## CrP [Cmcm]
PBEsol+DMFT results
largest lasting moment of a d shell in the paramagnet: 0.345 μB
largest instantaneous moment of a d shell: 1.909 μB
mass enhancement of the quasiparticles: 1.337

## orthorhombic Ir$_{3}$RuO$_{8}$ [Immm], +3% axial strain along [100] at fixed cross-section
PBEsol+DMFT results
largest lasting moment of a d shell in the paramagnet: 0.340 μB
largest instantaneous moment of a d shell: 1.444 μB
mass enhancement of the quasiparticles: 1.135

## cubic Cs$_{2}$NaTiCl$_{6}$ [Fm-3m], under 1.5 GPa
PBEsol+DMFT results
largest lasting moment of a d shell in the paramagnet: 0.991 μB
largest instantaneous moment of a d shell: 1.382 μB

## tetragonal BaYMn$_{4}$P$_{4}$ [P4/mmm], under 3 GPa
PBEsol+DMFT results
largest lasting moment of a d shell in the paramagnet: 1.139 μB
largest instantaneous moment of a d shell: 2.188 μB
mass enhancement of the quasiparticles: 2.578

## monoclinic MoPt$_{2}$Se$_{3}$Te$_{3}$ [Cm]
PBEsol+DMFT results
largest lasting moment of a d shell in the paramagnet: 1.928 μB
largest instantaneous moment of a d shell: 2.493 μB

## CoNi2Se4 [C2/m], -0.5% biaxial strain in the (010) plane
PBEsol+DMFT results
largest lasting moment of a d shell in the paramagnet: 0.242 μB
largest instantaneous moment of a d shell: 1.428 μB
mass enhancement of the quasiparticles: 1.366

## Fe5Al6 [Immm], +1% biaxial strain in the (010) plane, other dimensions held
PBEsol+DMFT results
largest lasting moment of a d shell in the paramagnet: 1.685 μB
largest instantaneous moment of a d shell: 2.164 μB
mass enhancement of the quasiparticles: 2.852

## tetragonal CoPt$_{7}$ [I4/mmm], +1.6% (001) biaxial strain, out-of-plane dimension fixed
PBEsol+DMFT results
largest lasting moment of a d shell in the paramagnet: 1.837 μB
largest instantaneous moment of a d shell: 2.019 μB

## trigonal Ti$_{2}$W$_{7}$ [P-3m1], under uniaxial strain of +1.2% in the [1-100] direction
PBEsol+DMFT results
largest lasting moment of a d shell in the paramagnet: 0.095 μB
largest instantaneous moment of a d shell: 1.587 μB
mass enhancement of the quasiparticles: 1.040

## tetragonal La$_{2}$Fe$_{3}$ZnSb$_{4}$ [P-4m2]
PBEsol+DMFT results
largest lasting moment of a d shell in the paramagnet: 2.279 μB
largest instantaneous moment of a d shell: 2.527 μB

## orthorhombic Cu$_{2}$MnTiS$_{4}$ [Fmm2], cell parameters taken from Cu$_{2}$MnZrS$_{4}$
PBEsol+DMFT results
largest lasting moment of a d shell in the paramagnet: 4.707 μB
largest instantaneous moment of a d shell: 4.739 μB

## triclinic Co$_{2}$PdSe$_{4}$ [P-1], ordered, space group C2/m
PBEsol+DMFT results
largest lasting moment of a d shell in the paramagnet: 0.146 μB
largest instantaneous moment of a d shell: 1.378 μB
mass enhancement of the quasiparticles: 1.226

## rhombohedral Mg$_{2}$Sc$_{3}$MnS$_{8}$ [R-3m], under 2 GPa
PBEsol+DMFT results
largest lasting moment of a d shell in the paramagnet: 3.801 μB
largest instantaneous moment of a d shell: 3.943 μB

## rhombohedral Ni$_{3}$Au$_{2}$Ga$_{2}$ [R-3m]
PBEsol+DMFT results
largest lasting moment of a d shell in the paramagnet: 0.087 μB
largest instantaneous moment of a d shell: 0.990 μB
mass enhancement of the quasiparticles: 1.289

## orthorhombic Y$_{2}$Co$_{2}$In [Immm]
PBEsol+DMFT results
largest lasting moment of a d shell in the paramagnet: 0.312 μB
largest instantaneous moment of a d shell: 1.485 μB
mass enhancement of the quasiparticles: 1.426

## tetragonal MnRhCoAl [P-42m]
PBEsol+DMFT results
largest lasting moment of a d shell in the paramagnet: 3.570 μB
largest instantaneous moment of a d shell: 3.732 μB

## rhombohedral YFeO$_{3}$ [R-3c]
PBEsol+DMFT results
largest lasting moment of a d shell in the paramagnet: 4.638 μB
largest instantaneous moment of a d shell: 4.670 μB

## Pd4Ag [R-3m]
PBEsol+DMFT results
largest lasting moment of a d shell in the paramagnet: 0.156 μB
largest instantaneous moment of a d shell: 0.745 μB
mass enhancement of the quasiparticles: 1.272

## post-perovskite Fe2O3 [Cmcm]
PBEsol+DMFT results
largest lasting moment of a d shell in the paramagnet: 4.744 μB
largest instantaneous moment of a d shell: 4.767 μB

## orthorhombic Mn$_{2}$Fe$_{3}$Pt$_{2}$Ni [Pmm2]
PBEsol+DMFT results
remark: not the ground state
largest lasting moment of a d shell in the paramagnet: 3.730 μB
largest instantaneous moment of a d shell: 3.864 μB

## hexagonal Hf$_{3}$Pd$_{2}$Al$_{3}$ [P-62m], under uniaxial strain of -2% in the [1-100] direction
PBEsol+DMFT results
largest lasting moment of a d shell in the paramagnet: 0.000 μB
largest instantaneous moment of a d shell: 0.845 μB
mass enhancement of the quasiparticles: 1.005

## trigonal HfZrMoS$_{6}$ [P312]
PBEsol+DMFT results
largest lasting moment of a d shell in the paramagnet: 1.216 μB
largest instantaneous moment of a d shell: 2.078 μB

## Rb3RhO4 [I4/mmm]
PBEsol+DMFT results
remark: doubtful: the differences between the cells may be largely numerical noise or rounding
largest lasting moment of a d shell in the paramagnet: 0.477 μB

## trigonal NbZrInC [P-3m1]
PBEsol+DMFT results
largest lasting moment of a d shell in the paramagnet: 0.000 μB
largest instantaneous moment of a d shell: 1.705 μB
mass enhancement of the quasiparticles: 1.044

## orthorhombic AgCuCoSn [Pmmm]
PBEsol+DMFT results
largest lasting moment of a d shell in the paramagnet: 0.461 μB
largest instantaneous moment of a d shell: 1.446 μB
mass enhancement of the quasiparticles: 1.684

## hexagonal Co$_{3}$Mn [P-6m2]
PBEsol+DMFT results
largest lasting moment of a d shell in the paramagnet: 0.556 μB
largest instantaneous moment of a d shell: 2.112 μB
mass enhancement of the quasiparticles: 1.736

## monoclinic Pt$_{4}$Co$_{4}$Si$_{3}$Ge [Pm]
PBEsol+DMFT results
largest lasting moment of a d shell in the paramagnet: 0.625 μB
largest instantaneous moment of a d shell: 1.491 μB
mass enhancement of the quasiparticles: 1.761

## monoclinic TiAu$_{4}$ [C2/m]
PBEsol+DMFT results
largest lasting moment of a d shell in the paramagnet: 0.235 μB
largest instantaneous moment of a d shell: 1.659 μB
mass enhancement of the quasiparticles: 1.202

## Co3Ni [R-3m], -1.5% biaxial strain in the (0001) plane
PBEsol+DMFT results
largest lasting moment of a d shell in the paramagnet: 0.674 μB
largest instantaneous moment of a d shell: 1.584 μB
mass enhancement of the quasiparticles: 1.996

## cubic W$_{4}$CoGaS$_{8}$ [F-43m]
PBEsol+DMFT results
largest lasting moment of a d shell in the paramagnet: 0.591 μB
largest instantaneous moment of a d shell: 1.385 μB
mass enhancement of the quasiparticles: 1.286

## Cr3W3Ge2 [R32]
PBEsol+DMFT results
largest lasting moment of a d shell in the paramagnet: 0.232 μB
largest instantaneous moment of a d shell: 1.949 μB
mass enhancement of the quasiparticles: 1.225

## orthorhombic W$_{2}$CoPt [Pmmm], cell parameters taken from W$_{2}$IrPt
PBEsol+DMFT results
largest lasting moment of a d shell in the paramagnet: 0.459 μB
largest instantaneous moment of a d shell: 1.543 μB
mass enhancement of the quasiparticles: 1.521